fourth intermediate in the aqueous cleavage of the Ge-O bond of Ge(OH)F2-OGe(OH)3 (a cluster model of GeO2) by H3PO4, 3 further explicit waters, etchant at 1 mol/L, associative path; at this point: adduct; B3LYP-D4/C-PCM; length of the Ge–O bond to the leaving group: 2.176 Å
gas-phase dissociative electron attachment e⁻ + ZnEt(OH) → Zn(OH) + C2H5⁻; r2SCAN-D4//ωB97X-D3(BJ) (remark: not checked against measurements); reaction threshold energy from thermochemistry at 0 K: 3.19 eV